HSE06 predicts that MgMo3Co4Ge4 [#215] has a calculated bandgap energy of 0.4 eV.

r2SCAN+U gives MnTiIrO6 [Cmm2] (remark: the magnetic order is undecided) a site magnetic moment (max.) of 2.84 μB, a magnetization of 0.20 T, an unsigned degree of spin polarisation at EF of 8 % and a ferromagnetic stabilization energy relative to the lowest competing magnetic order of -3 meV per magnetic atom.